rev-vdW-DF2 gives Ru(cyclo[CH2CHCHCHCHCH])(CO)3 adsorbed on Ru(10-15) a net charge of the adsorbed species by Bader analysis of -1.45 e, an adsorption-induced work function change at a coverage of one adsorbate per 1.69 nm² of -0.08 eV and a harmonic ν_max of the adsorbate of 3030 cm⁻¹. rev-vdW-DF2 predicts that atomic O adsorbed on Ir(111) precovered with 1.2 (MeCp) per nm² (1.61 nm² cell) has a net charge of the adsorbed species by Bader analysis of -0.80 e, a change in surface work function after adsorption of 0.04 eV and a harmonic ν_max of the adsorbate of 486 cm⁻¹. rev-vdW-DF2 predicts that Al(acac)(CH3) adsorbed on Mo(321) (acac: acetylacetonate) has a net charge of the adsorbed species by Bader analysis of -0.53 e, an adsorption-induced work function change at a coverage of one adsorbate per 1.11 nm² of -0.60 eV and a harmonic ν_max of the adsorbate of 3051 cm⁻¹. r2SCAN+rVV10 gives the WF6 adsorption complex on O-terminated TiN(111), with the O overlayer continuing the N sublattice at 1 ML and one third of its atoms bonded to H (coverage 1.08 per nm², intact) (remark: an idealized termination) a net charge of the adsorbed species by Bader partitioning of -0.50 e, a Φ(with adsorbate) − Φ(without adsorbate) of 1.81 eV and a magnitude of the net Hirshfeld spin moment on the adsorbate of 0.53 Bohr magnetons. r2SCAN+rVV10 gives SiMe3(NMe2) adsorbed on amorphous SiO2 with 2.1 OSiMe3 and 2.1 OH per nm² (coverage 0.69 per nm², intact) (remark: one small patch, and a learned potential made the glass; the surface is metastable, as it has a lower form) a net charge of the adsorbed species by Bader partitioning of 0.07 e and a ΔE_vac on adsorption of -0.44 eV. rev-vdW-DF2 predicts that Mo(C6H6) adsorbed on Mo/N-terminated β-Mo2N(001) has a net charge of the adsorbed species by Bader analysis of 0.05 e, an adsorption-induced work function change at a coverage of one adsorbate per 1.08 nm² of -0.32 eV and a harmonic ν_max of the adsorbate of 3119 cm⁻¹. rev-vdW-DF2 gives SiH2 adsorbed on Pt(111) a net charge of the adsorbed species by Bader analysis of 1.03 e, an adsorption-induced work function change at a coverage of one adsorbate per 1.29 nm² of -0.23 eV and a harmonic ν_max of the adsorbate of 2107 cm⁻¹. r2SCAN+rVV10 predicts that Al(CH3)3 on a clean Ti(0001) slab (coverage 0.84 per nm², intact) (remark: the slab's magnetism is unchecked; the slab's magnetism is probably much exaggerated; at best metastable, as a reacted form is lower in r2SCAN+rVV10; some Bader basins are ill defined) has a net charge of the adsorbed species by Bader partitioning of -1.89 e. r2SCAN+rVV10 predicts that Ti(C5Me5)(OMe)3 adsorbed on bare C54-TiSi2(001) (coverage 0.64 per nm², intact) (remark: partly dissociated, with a bond stretched by over 18%; the thin slab distorts; the surface is metastable, as it has a lower form) has a net charge of the adsorbed species by Bader partitioning of -0.57 e and a Φ(with adsorbate) − Φ(without adsorbate) of -0.62 eV. rev-vdW-DF2 predicts that CNC(CH2)NC on Co(0001) has a net charge of the adsorbed species by Bader analysis of -0.92 e, an adsorption-induced work function change at a coverage of one adsorbate per 0.85 nm² of -0.28 eV and a harmonic ν_max of the adsorbate of 3198 cm⁻¹. rev-vdW-DF2 gives the cyclic adsorbate cyclo[CCCHCHCCHCHCH] on a Rh(111) slab a net charge of the adsorbed species by Bader analysis of -0.49 e, an adsorption-induced work function change at a coverage of one adsorbate per 1.01 nm² of -1.08 eV and a harmonic ν_max of the adsorbate of 3074 cm⁻¹. r2SCAN+rVV10 predicts that a substrate-free MoS2 monolayer with sulfur vacancies on 1/16 of its top-face S sites and adsorbed SiH2I2 (coverage 0.72 per nm², intact) has a net charge of the adsorbed species by Bader partitioning of 0.03 e and a ΔE_vac on adsorption of -0.13 eV. rev-vdW-DF2 gives CNH adsorbed on Si-terminated CoSi2(111) a net charge of the adsorbed species by Bader analysis of -0.23 e, an adsorption-induced work function change at a coverage of one adsorbate per 1.12 nm² of -0.58 eV and a harmonic ν_max of the adsorbate of 3585 cm⁻¹. r2SCAN+rVV10 predicts that SO2 precursor or gas species adsorbed on hydroxylated anatase TiO2(001), terminal OH site density 4.7/nm² (coverage 0.78 per nm², intact) (remark: the real surface's reconstruction is left out) has a net charge of the adsorbed species by Bader partitioning of -0.04 e and a ΔE_vac on adsorption of -0.10 eV. r2SCAN+rVV10 predicts that CO adsorbed on bare Ge(100), with buckled dimers (p(2×2)) (coverage 0.78 per nm², intact) has a net charge of the adsorbed species by Bader partitioning of -0.19 e and a ΔE_vac on adsorption of -0.09 eV. rev-vdW-DF2 predicts that W(CH3)4 adsorbed on W(110) has a net charge of the adsorbed species by Bader analysis of -1.01 e, an adsorption-induced work function change at a coverage of one adsorbate per 1.14 nm² of -0.85 eV and a harmonic ν_max of the adsorbate of 3022 cm⁻¹. r2SCAN+rVV10 gives CoCp2 adsorbed on bare NiAl(110) (coverage 1.08 per nm², intact) a net charge of the adsorbed species by Bader partitioning of 0.40 e, a Φ(with adsorbate) − Φ(without adsorbate) of -2.30 eV and a magnitude of the net Hirshfeld spin moment on the adsorbate of 0.42 Bohr magnetons. r2SCAN+rVV10 predicts that MgCp2 adsorbed on chlorinated monoclinic HfO2(-111), with 2.3 terminal Cl and 6.9 bridging Cl per nm² (coverage 0.76 per nm², intact) has a net charge of the adsorbed species by Bader partitioning of 0.03 e and a ΔE_vac on adsorption of -0.13 eV. r2SCAN+rVV10 predicts that H2O2 adsorbed on silicon (100)-(2×1) terminated with one F per dimer atom (coverage 0.85 per nm², intact) (remark: at best metastable, as a reacted form is lower in r2SCAN+rVV10) has a net charge of the adsorbed species by Bader partitioning of 0.00 e and a ΔE_vac on adsorption of -0.50 eV. r2SCAN+rVV10 gives Si(nPr)Cl3 adsorbed on bare θ-TaN(0001), ending in Ta (coverage 1.12 per nm², intact) (remark: the surface is metastable, as it has a lower form; at best metastable, as a reacted form is lower in r2SCAN+rVV10) a net charge of the adsorbed species by Bader partitioning of -0.20 e and a Φ(with adsorbate) − Φ(without adsorbate) of -1.19 eV. rev-vdW-DF2 predicts that Al(N(CH3)2) adsorbed on Al-terminated Al3Ti(110) has a net charge of the adsorbed species by Bader analysis of -0.52 e, an adsorption-induced work function change at a coverage of one adsorbate per 1.4 nm² of -0.59 eV and a harmonic ν_max of the adsorbate of 2987 cm⁻¹. rev-vdW-DF2 predicts that SiI4 on Si-terminated tetragonal MoSi2(112) with 7.3 preadsorbed Si atoms/nm² (1.24 nm² cell) (remark: the search may have missed a lower arrangement of the layer) has a net charge of the adsorbed species by Bader analysis of -0.02 e, a change in surface work function after adsorption of -0.19 eV and a harmonic ν_max of the adsorbate of 385 cm⁻¹. rev-vdW-DF2 gives CHNH on Cu(111) a net charge of the adsorbed species by Bader analysis of -0.40 e, an adsorption-induced work function change at a coverage of one adsorbate per 0.9 nm² of -0.73 eV and a harmonic ν_max of the adsorbate of 3287 cm⁻¹. r2SCAN+rVV10 predicts that adsorbed SF6 on amorphous Al2O3 at an OH coverage of 7.2 groups per nm² (coverage 0.90 per nm², intact) (remark: one small patch, and a learned potential made the glass; the surface is metastable, as it has a lower form; a bond of the surface opens) has a net charge of the adsorbed species by Bader partitioning of -0.03 e and a ΔE_vac on adsorption of -0.02 eV.